Simulation summary

Within EAM (force field), Co4Mo3 (I4/mmm) (remark: doubtful: it relaxed to a cell whose proportions differ from the given one's by over 8%) is found to have a shear modulus (Hill average) of 66.76 GPa, a Young's modulus (Hill average) of 176.7 GPa, an elastic constant C11 of 229.8 GPa, an elastic constant C12 of 145.0 GPa, an elastic constant C13 of 140.3 GPa and an elastic constant C33 of 195.8 GPa.

TiRu₄In (F-43m) was studied in DFT-PBEsol, where its density of states within about 0.2 eV of the Fermi level equals 1.119 states/eV per atom, its shear modulus (Hill average) equals 59.57 GPa, its Young's modulus (Hill average) equals 164.5 GPa, its elastic constant C11 equals 285.2 GPa, its elastic constant C12 equals 203.1 GPa and its elastic constant C44 equals 76.43 GPa.

WCo₄Pt (F-43m) was studied in WC, where its magnetic moment equals 0.4 μB/atom.

Sc₃FeO₆ (R-3) was studied in HLE17 (remark: not the ground state), where its largest spin moment on one atom equals 4.039 μB.

C₄H₄I₂HgN₂ (C2/c) was studied in GLLB-SC, where its theoretical band gap equals 3.0 eV.

As measured, Mn3Si (β) has a density of 6.6 g/cm³ (phase stable above 600°, X-ray). trimanganese silicide (Pm-3n) (in the ferromagnetic phase) was studied in DFT-PBEsol, where its lattice constant a equals 4.409 Å, its density equals 7.473 g/cm³ and its mean distance to the nearest neighbour equals 2.270 Å.

Within DFT-r2SCAN, Nb₈Co₄SnSb₃ (Cm) (-3.6% (100) biaxial strain, out-of-plane dimension fixed) is found to have a density of states within about 0.4 eV of the Fermi level of 0.810 states/eV per atom, an energy relative to the unstrained cell of 57.87 meV/atom and a mean in-plane stress, positive in tension of -15.50 GPa.

Within PET-OMat-S+D3(BJ) (machine-learned potential), AuGaS₂ (I-42d) is found to have a volume of 21 Å³/atom.

Zr₂O (P-3m1) was studied in r²SCAN+rVV10, where its density of states within about 0.2 eV of the Fermi level equals 0.277 states/eV per atom and its mean Fermi velocity equals 5.991 10⁵ m/s.

Heusler ScPd₂Pb was studied in MS1, where its reflectance at 589 nm equals 50.78 %, its refractive index at 589 nm equals 1.757, its extinction coefficient at 589 nm equals 2.584, its refractive index at 193 nm equals 1.669 and its extinction coefficient at 193 nm equals 2.424.

C₁₀H₂₄As₂O₄ (C2/m) was studied in rVV10 (remark: without LO-TO splitting), where its highest zone-center phonon equals 3036 cm-1.

Hf3In2 (R-3m) (at 1 GPa) was studied in DFT (LDA), where its density of states within about 0.2 eV of the Fermi level equals 0.938 states/eV per atom.

Within TM, BaCu2Ga (R-3m) is found to have a formation energy of -0.2 eV/atom.

Within DFT-r2SCAN, BaSrLi₂Sb₂ (P-3m1) is found to have a volume of 30 Å³/atom.

Within MN15-L, Ta₃CoNi₂Si₃ (P3m1) is found to have a density of states within about 0.2 eV of the Fermi level of 0.563 states/eV per atom.

Within DFT-r2SCAN, In₈P₂As₄BiSb (I-42m) is found to have a theoretical band gap of 0.0 eV.

MoCu₃ (Pmmn) was studied in WC, where its density of states within about 0.4 eV of the Fermi level equals 0.846 states/eV per atom.

Within DFT-HSE06, In3Ga2P5 (P4/mmm) (remark: doubtful) is found to have a density of states within about 0.2 eV of the Fermi level of 0.278 states/eV per atom.

Within DFT-HSE06, Cs₂RbTl₃I₆ (C2/m) (-1.2% (001) biaxial strain) is found to have a volume of 50 Å³/atom.

Ag₂AuCu₅ (Amm2) was studied in PET-OMat-S (machine-learned potential), where its formation energy equals 0.0 eV/atom.

Within PET-MAD-S 1.6 (machine-learned potential), Sc₂NbMo₃ (R-3m) is found to have a bulk modulus of 142 GPa.

Within PET-MAD-S 1.6 (machine-learned potential), TaNb₅C₆ (R32) (-0.5% (0001) biaxial strain) is found to have a volume of 13 Å³/atom.

Within EV93, Pb₅CdSe₆ (C2/m) is found to have a theoretical smallest direct gap of 1.196 eV.

TiMn2P2 (I4/mmm) was studied in DFT-PBEsol, where its volume equals 12 Å³/atom.